La2GaAl7 (space group P4mm), neutral Ga interstitial, 30-atom cell; LDA; N(E) within ~0.4 eV of EF: 0.470 states/eV per atom
Al6Cu5Ni (space group #65), Va_Al[0] center (next to 6 Al, 6 Cu and 2 Ni), 36-atom host supercell, chemical potentials taken from the elemental phases; r²SCAN; formation energy: 0.87 eV
BaYAgSSe2 (space group Cmcm), Bi substituting for Se, 1 in 12; r²SCAN; unit-cell edge length a: 4.259 Å; b: 14.11 Å; lattice parameter c: 10.56 Å; mean dopant-site bond length (CN = 3): 3.046 Å; volume change per atom: 1.290 %
La2MgP2, (100) thin film, thickness ≈ 12 Å, indices referred to the ordered cell; PBEsol+SOC; N(E) within ~0.2 eV of EF: 0.459 states/eV per atom
NiRhF6 (space group R-3), Mg substituting for Ni, 1 in 4; HSEsol; computed energy of the lowest unoccupied state relative to the highest occupied state: 1.840 eV; net spin magnetisation per cell: 10 μB; largest single-site spin moment (m_max): 1.794 μB
Al2O8SnW (space group #8), Bi_Sn center, 1 of 4 replaced; r²SCAN+D3(BJ)-ATM; substitution energy: 3.29 eV
NaHgPS4 (space group I-4), (100) surface, 6.3 Å film; HISS (remark: doubtful: it includes the strain energy of another functional's geometry); surface energy per unit area: 0.12 J/m^2
AuInPd2Sn2 (space group #164), (10-10) facet, 4.0 Å thin film; HSE06 (remark: doubtful); work function: 4.40 eV
wurtzite BiIn, (11-20) facet, 9.5 Å thin film; SOGGA (remark: doubtful: it includes the strain energy of another functional's geometry); surface energy per unit area: 0.28 J/m^2
HgSb2, (110) thin film, film thickness ~10 Å; TM (remark: doubtful); N(E) within ~0.2 eV of EF: 0.466 states/eV per atom
Au6CuInSn8 (space group #164); r²SCAN (remark: doubtful); N(E) within ~0.4 eV of EF: 0.327 states/eV per atom
Ru2NiCu5 (space group P3m1), (11-20) surface, 3.9 Å film; PET-OMat-S (machine-learned potential); surface energy per unit area: 2.01 J/m^2
C4CuK3N4 (space group #161), K_i[0] center, supercell of 48 atoms; HSE06; computed largest eigenvalue gap in the neighborhood of the Fermi level: 5.264 eV; computed energy of the lowest unoccupied state relative to the highest occupied state: 0.000 eV; net spin magnetisation per cell: 1 μB; largest single-site spin moment (m_max): 0.039 μB
hexagonal GeO2, Cd_Ge center, 1 of 9 replaced; HSE06; computed largest eigenvalue gap in the neighborhood of the Fermi level: 2.422 eV; computed energy of the lowest unoccupied state relative to the highest occupied state: 1.120 eV; net spin magnetisation per cell: 2 μB; largest single-site spin moment (m_max): 0.727 μB [experiment: undoped GeO2 (hexagonal, quartz type, P3121): band gap 6.6 eV]
AsNbRh (space group #62); r²SCAN; volume per atom: 15.4 A^3/atom
AgNaSe4Y2 (space group #10), Va_Se[0] center (next to 1 Ag, 2 Na and 3 Y), 32-atom host supercell, chemical potentials taken from the elemental phases; MACE-MPA-0+D3(BJ) (machine-learned potential); formation energy: 3.49 eV
Sc2Ni2Si (space group C2/c); AM05; N(E) within ~0.2 eV of EF: 0.685 states/eV per atom
B4Y (space group #127), O_B center (site 1 of 3), 1 of 32 replaced; r²SCAN+rVV10; N(E) within ~0.4 eV of EF: 0.144 states/eV per atom
D03 Fe3Ga (space group Fm-3m), Ti substituting for Ga, 1 in 8; r²SCAN (remark: doubtful); unit-cell edge length a: 5.807 Å; mean dopant-site bond length (CN = 8): 2.496 Å; volume change per atom: 0.641 %
In3Ga2Al3As8 (space group Cm), Se substituting for As (site 4 of 8), 1 in 24; PBEsol (remark: doubtful); substitution energy: 0.06 eV
GeHfO8SiTi (space group #44); LDA; electron effective mass m*: 0.92 m0
C4MoTi6V (space group #160); HISS; N(E) within ~0.4 eV of EF: 0.497 states/eV per atom
Ag6AsBiO8 (space group #146); r²SCAN (remark: doubtful: two programs disagree under PBEsol); average nearest-neighbor distance around As (CN = 4): 1.725 Å
GaRhZr (space group #189), (10-10) facet, 12.5 Å thin film; vdW-DF2; work function: 4.35 eV
Cs2KHSe2O8 (space group C2/m); LAK; electron effective mass m*: 0.50 m0
Ca3MnNiO6 (space group R-3c), Sn substituting for Mn, 1 in 4; HSE06 (remark: not the ground state); computed largest eigenvalue gap in the neighborhood of the Fermi level: 4.243 eV; computed energy of the lowest unoccupied state relative to the highest occupied state: 4.243 eV; net spin magnetisation per cell: 17 μB; largest single-site spin moment (m_max): 2.711 μB
AlAs3Ga3N (space group #25); PET-OMat-S (machine-learned potential); volume per atom: 19.8 A^3/atom
GeTiV (space group #139); LDA; N(E) within ~0.4 eV of EF: 0.663 states/eV per atom
perovskite GdInO3, (001) facet, 8.3 Å thin film; r²SCAN; electron affinity: 3.62 eV
Hg3Se4Sn (space group #121), Al_Sn center, 1 of 4 replaced; r²SCAN; unit-cell edge length a: 6.257 Å; lattice parameter c: 12.58 Å; mean dopant-site bond length (CN = 4): 2.449 Å; volume change per atom: -2.453 %
Ge3Y (space group #63), (100) facet, 10.0 Å thin film; PBEsol; N(E) within ~0.2 eV of EF: 0.635 states/eV per atom
As2Np (space group #129), Np_i[0] center, Np-rich environment, 24 atoms per supercell; LDA (remark: doubtful: it includes the strain energy of another functional's geometry); formation energy: 2.38 eV